Calculated properties

r2SCAN gives Ta<sub>3</sub>Sb<sub>2</sub> (space group R-3m) a mean atomic volume of 21.2 Å3/atom. SevenNet-l3i5 (machine-learned potential) predicts that Ru<sub>3</sub>PdGa<sub>4</sub> (space group R-3m) (remark: without LO-TO splitting) has a maximum zone-center phonon frequency (no LO-TO splitting) of 202 cm^-1. PBEsol predicts that BaLaTi2N5 (space group P4/mmm) (+0.5% uniaxial strain along [001]) has a calculated band gap of 0.00 eV. LDA predicts that Ti<sub>6</sub>RuTeSe (space group P-6) has an average DOS within approximately ±0.2 eV of the Fermi level of 1.066 states/eV per atom. PET-OMat-S (machine-learned potential) gives Mo<sub>2</sub>Co<sub>3</sub>Pt<sub>2</sub>Ni (space group I-4m2) a single-crystal elastic constant C44 of 143.9 GPa, a Poisson's ratio (Voigt–Reuss–Hill average) of 0.298, a polycrystalline P-wave velocity of 5.351 km/s, a speed of sound (shear waves, polycrystal) of 2.872 km/s and an elastic Debye temperature θ<sub>D</sub> of 406.4 K. PBEsol gives D022 NbAl<sub>3</sub> an enthalpy of formation of -0.43 eV per atom. WC predicts that Ti<sub>4</sub>FeAl<sub>5</sub> (space group P4/mmm) has an average DOS within approximately ±0.2 eV of the Fermi level of 0.894 states/eV per atom. r2SCAN predicts that HgPb<sub>3</sub>Se<sub>2</sub>Te<sub>2</sub> (space group Cmmm) has an enthalpy of formation of -0.44 eV per atom. PBEsol gives VAl<sub>8</sub> (space group I4/mmm) a mean atomic volume of 15.6 Å3/atom. SevenNet-l3i5 (machine-learned potential) predicts that Sc2NiB4 (space group Ibam) (remark: without LO-TO splitting) has a maximum zone-center phonon frequency (no LO-TO splitting) of 1197 cm^-1. PBEsol predicts that Cu<sub>2</sub>ZrTe<sub>3</sub> (space group Imm2) has a calculated band gap of 0.26 eV. HSE06 predicts that SrCaNI (space group P6<sub>3</sub>mc) has a speed of sound (shear waves, polycrystal) of 2.574 km/s and an elastic Debye temperature θ<sub>D</sub> of 291.5 K. HSE06 gives Sc2GaSb (space group Cmcm) (-1.2% uniaxial strain along [001]) a calculated band gap of 0.00 eV. PET-OMat-S (machine-learned potential) gives LiIrSe2 (space group #164) (P = 4 GPa) a single-crystal elastic constant C44 of 41.47 GPa, a Poisson's ratio (Voigt–Reuss–Hill average) of 0.278, a polycrystalline P-wave velocity of 4.133 km/s, a speed of sound (shear waves, polycrystal) of 2.290 km/s and an elastic Debye temperature θ<sub>D</sub> of 294.2 K. MVS predicts that Pt<sub>2</sub>S<sub>3</sub> (space group R-3m) has an average DOS within approximately ±0.2 eV of the Fermi level of 0.194 states/eV per atom. HSE06 predicts that Zn<sub>6</sub>Hg<sub>2</sub>S<sub>6</sub>TeSe (space group Imm2) (+0.8% biaxial strain in the (001) plane) has a lattice parameter along the a axis of 8.070 angstrom, a b of 8.092 angstrom, a c lattice constant of 11.26 angstrom, a D<sub>calc</sub> of 5.386 g/cm^3, an average nearest-neighbor distance of 2.401 angstrom and a d<sub>min</sub>(Te–first shell) of 2.597 angstrom.